Calculated properties

Task: estimate the MEAM (force field) result for Pd3Al (space group I4/mmm, No. 139).
Answer: average volume per atom 13.9 A^3/atom

Task: estimate the DFT-r2SCAN result for Li5MnPt6 (space group Immm, No. 71) (nonmagnetic calculation).
Answer: average DOS within approximately ±0.4 eV of the Fermi level 0.653 states/eV per atom